We ran PBEsol on MnInAl (Fmmm) (-2.4% biaxial strain in the (010) plane) and found that its magnetic moment is 0.44 μB/atom.
When InGaAlP3 (P3m1, No. 156) (+1% biaxial strain parallel to (10-10)) is calculated with GFN1-xTB (tight binding), the strain energy is 1.859 meV atom⁻¹ and the direction-averaged in-plane stress σ_ip (positive for tension) is 1.282 GPa.
When PbSi3 (Fmm2, No. 42) is calculated with PBE, the average volume per atom is 26.4 Å3/atom.
We ran MACE-MPA-0 (machine-learned potential) on GdNi3B (Pm-3m, No. 221) and found that its average volume per atom is 13.2 Å3/atom.
We ran r2SCAN+rVV10 on MgSnO2 (P4mm, No. 99) (at a pressure of 2 GPa) (remark: without LO-TO splitting) and found that its highest optical phonon frequency at Γ is 626 cm⁻¹.
We ran r2SCAN on 8H-ZnS (+1.6% biaxial strain parallel to (0001)) and found that its effective mass of electrons is 0.19 m_e. Experiment gives unstrained ZnS (phase not stated) an electron mass of 0.27 m_e (300 K, zincblende and wurtzite not distinguished).
When L10 MnGa (P4/mmm) is calculated with PBE, the magnetic moment is 1.31 μB/atom.
When W2Se3Te (Imm2, No. 44) (Imm2 ordering, 29% unlike pairs) is calculated with rVV10, the energy relative to the Imm2 ordering with 36% unlike pairs is -0.310 meV atom⁻¹.
When Ta2Mo2GeSi7 (P4mm, No. 99) is calculated with PBEsol, the D(E) averaged from about 0.4 eV below to about 0.4 eV above E_F is 0.243 states/eV per atom.
When Fe3Ni (Pm-3m, No. 221) (in the unit cell of Fe3Pt) is calculated with PBE, the D(E) averaged from about 0.2 eV below to about 0.2 eV above E_F is 1.283 states/eV per atom, the spin polarization near E_F is -76.32 %, the elastic stiffness coefficient c11 is 76.89 GPa, the elastic stiffness coefficient c12 is 108.3 GPa, the elastic stiffness coefficient c44 is 16.99 GPa and the maximum site-projected spin moment is 2.719 Bohr magnetons.
We ran MACE-MPA-0+D3(BJ) (machine-learned potential) on Sb2WO6 (Aea2) (-3% biaxial strain in the (001) plane) (remark: doubtful: it relaxed to a cell whose proportions differ from the given one's by over 8%) and found that its strain energy is 14.74 meV atom⁻¹ and its direction-averaged in-plane stress σ_ip (positive for tension) is -5.807 GPa.
We ran MS2 on In6GaAlN8 (Pm, No. 6) (remark: doubtful: the gap is so narrow that the bands may be crossed or inverted) and found that its theoretical smallest valence-to-conduction band gap at the same k-point is 0.125 eV.